hydroxylated (-111) surface of monoclinic HfO$_2$ with 2.3 terminal and 2.3 bridging OH groups per nm², surface Hf atom (bonded to 6 O and H; 1.6 Å below the adsorbate-free surface's top heavy atom) beside the adsorbed product of the step O-SiH2(NEt2)* + H2O → O-SiH2(OH)* + HNEt2 (earlier: SiH2(NEt2)2 binds at O-H and loses NEt2 as HNEt2), coverage 0.76 per nm² by r2SCAN ΔSCF on r2SCAN+rVV10 geometries (remark: its lab check passed, but had no case like this; the product may have lower forms; less sure for a transition metal in a compound) → ΔBE(Hf 4f7/2) vs. the substrate peak 0.03 eV, initial-state part of BE(Hf 4f7/2) − BE(substrate Hf 4f7/2) -0.06 eV, final-state contribution to the Hf 4f7/2 core-level shift relative to the substrate peak 0.09 eV
hydroxylated h-La$_2$O$_3$(0001) with 10.0 OH nm⁻², Hf atom (in C9H24HfN3; bonded to 3 N, and to 2 O of the surface) of the adsorbed product of the step O-H* + Hf(NEtMe)4 → O-Hf(NEtMe)3* + HNEtMe, coverage 0.83 per nm² by PBEsol ΔSCF on r2SCAN+rVV10 geometries (remark: not checked against measurements; one of several forms of this termination; the surface is metastable, as it has a lower form; the product may have lower forms; a little less sure, as it converged slowly; less sure for a transition metal in a compound) → Hf 4f7/2 BE shift (ref. Hf bound to 4 N in gaseous TEMAH) -1.35 eV
clean Ru(0001), Hf atom (bonded to 4 O, and to Ru of the surface) of intact adsorbed Hf(OiPr)4, coverage 0.63 per nm² by RPBE ΔSCF on r2SCAN+rVV10 geometries (remark: not checked against measurements; less sure for a transition metal in a compound) → core-level Hf 4f7/2 binding-energy shift (relative to Hf bonded to 4 O in gaseous Hf(OiPr)4, after adding the adsorbate-free surface's work function) -1.03 eV
TMS-functionalized α-cristobalite SiO$_2$(101) with 2.4 O-TMS and 2.4 OH per nm², Hf atom (in a molecule with no bond to the surface; bonded to 3 N and 5 C) of intact adsorbed HfCp(NMe2)3, coverage 0.61 per nm² by PBEsol ΔSCF on r2SCAN+rVV10 geometries (remark: not checked against measurements; one of several forms of this termination; less sure for a transition metal in a compound) → Hf 4f7/2 BE shift vs. Hf bound to 3 N and 5 C in CpHf(NMe2)3 vapor -0.74 eV
bare Ta(110), Hf atom (bonded to 4 Cl, and to 2 Ta of the surface) of intact adsorbed HfCl4, coverage 0.81 per nm² by RPBE ΔSCF on r2SCAN+rVV10 geometries (remark: not checked against measurements; partly dissociated, with a bond stretched by over 18%; less sure for a transition metal in a compound) → E$_B$(Hf 4f7/2) + Φ(adsorbate-free surface) − E$_B$(Hf 4f7/2 of Hf bonded to 4 Cl in gas-phase HfCl$_4$) -4.20 eV
clean bixbyite In$_2$O$_3$(111) surface, Hf atom (bonded to 4 Cl, and to O of the surface) of intact adsorbed HfCl4, coverage 0.56 per nm² by PBEsol ΔSCF on r2SCAN+rVV10 geometries (remark: not checked against measurements; partly dissociated, with a bond stretched by over 18%; at best metastable, as a reacted form is lower; less sure for a transition metal in a compound) → Hf 4f7/2 CLS relative to Hf coordinated to 4 Cl in an isolated HfCl$_4$ molecule -2.27 eV
clean Ir(111), Hf atom (bonded to 4 N, and to 2 Ir of the surface) of intact adsorbed Hf(NEtMe)4, coverage 0.63 per nm² by PBEsol ΔSCF on r2SCAN+rVV10 geometries (remark: not checked against measurements; less sure for a transition metal in a compound) → core-level Hf 4f7/2 binding-energy shift (relative to Hf bonded to 4 N in gaseous Hf(NEtMe)4, after adding the adsorbate-free surface's work function) 0.75 eV
clean Cu(111), Hf atom (bonded to 4 N, and to Cu of the surface) of intact adsorbed Hf(NEtMe)4, coverage 0.67 per nm² by RPBE ΔSCF on r2SCAN+rVV10 geometries (remark: not checked against measurements; less sure for a transition metal in a compound) → core-level Hf 4f7/2 binding-energy shift (relative to Hf bonded to 4 N in gaseous Hf(NEtMe)4, after adding the adsorbate-free surface's work function) 0.15 eV
fluorinated ZnO(10-10) (wurtzite) with F at 11.9 per nm², Hf atom (bonded to 4 Cl, and to O and F of the surface) of intact adsorbed HfCl4, coverage 0.75 per nm² by r2SCAN ΔSCF on r2SCAN+rVV10 geometries (remark: not checked against measurements; the surface is metastable, as it has a lower form; at best metastable, as a reacted form is lower; a bond of the surface opens; less sure for a transition metal in a compound) → Hf 4f7/2 CLS relative to Hf coordinated to 4 Cl in an isolated HfCl$_4$ molecule -0.21 eV, initial-state part of BE(Hf 4f7/2) − BE(4f7/2 of Hf bonded to 4 Cl in HfCl$_4$ gas) 0.98 eV, final-state contribution to the Hf 4f7/2 core-level shift relative to Hf bonded to 4 Cl in gas-phase HfCl$_4$ -1.19 eV